First-principles data

r2SCAN on HSE06 geometries predicts that oxygen substituting for nitrogen neighboring the hydrogen interstitial in zinc-blende boron nitride (charge +1, spin 1/2, about C3v symmetry, nucleus: O with 1 H at 1.14 Å and 3 B at 1.58 Å, part of the defect, 1.14 Å from the atom with the most spin) (remark: this charge is never the stable one; in a test radical the isotropic part was over 25% off the all-electron value) has a Fermi contact hyperfine coupling a_iso of ¹⁷O of -182 MHz and an A_dip(¹⁷O) (A∥ = A_iso + 2A_dip) of -42.8 MHz. PW6B95-D3(BJ)//ωB97X-D3(BJ) predicts that the vapor-phase ligand metathesis of Ru(CH3)Cl3 with Al(CH3)3 giving Ru(CH3)2Cl2 and Al(CH3)2Cl (remark: not checked against measurements; a ground state's spin is unsure) has a heat of reaction ΔH at 298 K of -119.6 kJ mol⁻¹. PBEsol on HSE06 geometries predicts that niobium substituting for hafnium neighboring an oxygen vacancy in monoclinic hafnium oxide (charge 0, spin 1/2, on the O site with 4 Hf at a mean 2.20 Å, about C1 symmetry, nucleus: Nb with 6 O at 2.04 to 2.24 Å, part of the defect and with the most spin) (remark: transition-metal guests' couplings missed their lab check; the orbital term is left out, and may be large) has a dipolar ⁹³Nb hyperfine coupling T (A∥ = A_iso + 2T) of -80.2 MHz. harmonic transition-state theory on RPBE//rev-vdW-DF2 gives the reaction Rh(C2H4)2(acac)* → Rh(CH3C(O)CHC(CH2)O)(C2H4)2* + H* on Rh(111) precovered with 11.4 Al per nm² (1.57 nm² cell, acac: acetylacetonate) (remark: the layer has a lower arrangement that the search missed; the barrier may be far too high, as the path may not begin at the reactant's lowest pose; the surface itself rearranges; the search may have missed a lower arrangement of the layer; may be too fast, as any rise to the separated fragments isn't counted) a log10 of the reactive sticking probability at 300 °C of -1.3. HSE06 gives lithium substituting for beryllium neighboring lithium substituting for beryllium in bromellite (beryllium oxide) (most favourable atomic arrangement for each defect charge) (remark: its two charges lie on unlike sites or axes; not checked against measurements) a (-/0) level relative to the valence band maximum of 0.95 eV, a pressure coefficient of the energy separation from the VBM up to the (0/-1) level of -9 meV/GPa and a pressure coefficient of the (0/-1) transition level relative to the conduction band, as depth below the CBM of 59 meV/GPa. r2SCAN+rVV10 gives perovskite BaZrO3 with 2 substitutional Y_Zr and 1 V_O in 8 formula units (energetically lowest arrangement found, zero-stress geometry, Pmm2, pseudocubic a ≤ b ≤ c (a shortest, c longest)) (remark: not checked against measurements) a lattice parameter a of 4.195 Å, a lattice parameter b of 4.230 Å, a c lattice parameter of 4.247 Å, a cell volume per formula unit of 75.36 Å³ and an average cation–anion–cation bond angle between linked octahedra of 170.0 °. DD-PBE0 on HSE06 geometries predicts that antimony substituting for nitrogen in wurtzite aluminum nitride (No. 186) (charge -1, spin 1/2, about Cs symmetry, nucleus: N with 4 Al at 1.86 to 1.93 Å, 1.93 Å from the atom with the most spin) has a ¹⁴N isotropic hyperfine coupling constant of 26.2 MHz, an axial part b of the ¹⁴N hyperfine interaction (A∥ = a_iso + 2b) of 1.42 MHz, a ¹⁴N NQCC of -0.73 MHz and a net unpaired spin inside the atomic Voronoi polyhedron of 0.038 electrons. GGA-PBEsol predicts that Mg-doped polar orthorhombic (Pca2_1) ZrO2 with Mg on 3.12% of cation sites, compensating vacancies on 1.56% and uncompensated vacancies on 1.56% of the O sites (zero stress, single Zr31MgO62 SQS, homogeneous polarization switching via the tetragonal phase) (remark: the same calculation in r2SCAN+rVV10 missed its lab check; real films switch at far lower fields) has a homogeneous-switching coercive field from the path's steepest slope, forward of 8.4 MV/cm and an intrinsic coercive field for backward switching, from the steepest slope of the energy path of 7.1 MV/cm.